Calculated properties

2×1-reconstructed clean Si(001) surface at −3.0% biaxial in-plane strain, reaction C (adatom) + Si (top layer) → C (top layer) + Si (adatom) (incorporation of an adatom), 2.22 nm² cell / r2SCAN+rVV10 (remark: not checked against measurements) / incorporation energy (negative if favourable): -0.74 eV
gas-phase dissociation SnCl3(NEt2) → SnCl2(NEt2) + Cl / ωB97M-V//ωB97X-D3(BJ) (remark: not checked against measurements) / bond dissociation energy at 0 K: 3.33 eV
isolated neutral Kr–Os diatomic system, lowest electronic state found, relative to the separate atoms / scalar-relativistic CCSD(T) (remark: not checked against measurements) / interaction energy (0.5 Å apart): 3217.8 eV / interaction energy (0.6 Å apart): 1687.3 eV / interaction energy (0.7 Å apart): 958.2 eV / interaction energy (0.8 Å apart): 577.9 eV / interaction energy (0.9 Å apart): 359.6 eV / interaction energy (1 Å apart): 227.5 eV
amorphous 1:1:2 indium-gallium-zinc oxide, O atom (bonded to 2 In and 2 Zn; 2.50 Å from the defect) at interstitial H (charge -1; as H on metal; nearest metals Zn at 1.7 Å, In at 1.9 Å, Zn at 2.3 Å, Zn at 2.9 Å and Ga at 3.1 Å) / LAK on r2SCAN geometries (remark: such values missed their lab check; a learned potential made the glass; usually not the lowest form at this charge; includes a lasting rearrangement of the glass) / quadrupole coupling C_Q of ¹⁷O: -1.97 MHz
an O vacancy with added 2 H near the interface of amorphous HfO2 on amorphous In2O3, 1.0 Å into the amorphous HfO2 from interface 1 / hybrid DFT (HSE06) (remark: one site in one model; a lower structure may be missing; the passivant doesn't stay bonded at the defect; not checked against measurements) / binding energy (positive if bound) relative to 2 separate atoms of interstitial H 5.4 Å into the amorphous HfO2 (Fermi level at the VBM of amorphous In2O3): 0.00 eV / binding energy (positive if bound) relative to 2 separate atoms of interstitial H 5.4 Å into the amorphous HfO2 (Fermi level at mid-gap of amorphous In2O3): 0.00 eV / binding energy (positive if bound) relative to 2 separate atoms of interstitial H 5.4 Å into the amorphous HfO2 (Fermi level at the CBM of amorphous In2O3): 0.00 eV
slab model of the monoclinic Hf$_{0.5}$Zr$_{0.5}$O$_2$ (010) surface (P21/c, free-standing, 6 cation layers), Hf and Zr in alternate planes, with 4 H2O taken up on each face per 27 Å² cell / r2SCAN+rVV10 (remark: the same calculation in HSE06 missed its lab check; some molecules are loosely bound and turn easily; sensitive to the arrangement of H; the k-mesh can miss a band edge) / ionisation energy (from the bulk band edge, face with the higher vacuum level): 6.81 eV / ionisation energy (from the bulk band edge, face with the lower vacuum level): 5.63 eV
clean Si(001)-(2×1) surface, band of the Si-As stretch of AsH2 bonded to Si (mixed with the motion of the slab's own bonds; one mode per cell) at the reacting site after the step AsH3(g) → AsH2* + H* (at the two atoms of one dimer (bare Si and bare Ge)), 2.4 nm² cell / r2SCAN+rVV10 (remark: not checked against measurements; this method's intensities are noisy on Si and Ge, and weak ones by twofold or more; the product may have lower forms; less sure, as it couples to atoms that were held) / infrared intensity (per cell, field normal to the surface): 1.2 km/mol
WCp2H2 adsorbed on α-cristobalite SiO2(101) with 4.9 single silanols per nm², coverage 0.61 per nm², intact / ωB97M-V//r2SCAN+rVV10 (remark: the same calculation in r2SCAN+rVV10 missed its lab check) / adsorption energy (negative if bound): -1.16 eV
amorphous InGaZnO$_4$ with 6.9 OH groups/nm², surface Zn atom (bonded to 4 O, and to F of the adsorbate; 1.3 Å below the adsorbate-free surface's top heavy atom) beside reacted F2 (split into F (on Ga and Zn) and F (on Ga)), coverage 0.86 per nm² / HSE06 ΔSCF on r2SCAN+rVV10 geometries (remark: its lab check passed, but had no case like this; one small patch, and a learned potential made the glass; the surface is metastable, as it has a lower form; its calibration, in a metal, may not carry over; other products may be lower) / core-level Zn 2p3/2 binding energy (from the vacuum level of the adsorbate-free surface, calibrated to one measured line): 1026.33 eV
aqueous reaction with reactants CH$_3$C(O)OOH and Ge(OH)$_3$(SnH$_3$) and products CH$_3$COOH and Ge(OH)$_3$(OSnH$_3$), undissociated molecules at 1 mol/L in pure water, no explicit solvent / r2SCAN-D4/SMD//B3LYP-D4 (remark: checked against only a few measurements) / Gibbs energy of reaction at 25 °C: -344.4 kJ/mol
arsenic(III) selenide (C2/m), $\mathrm{Ru_{i}}$ center / r2SCAN+rVV10 with HSE06 band edges (remark: a lower state may be missing; less sure for a partly filled d or f shell; a charge may not be stable; the guest may have taken a host atom's site; this method missed its lab check) / transition level above valence band (+3/+2): 0.05 eV / transition level below conduction band (+3/+2): 1.01 eV
fivefold site of ScF$_3$(100), reaction Sc* + CO(g) → Sc(CO)* at a top Sc atom (originally bonded to 5 F), 1.62 nm² cell / RPBE//r2SCAN+rVV10 (remark: not checked against measurements) / reaction energy of the ligand's uptake: -0.30 eV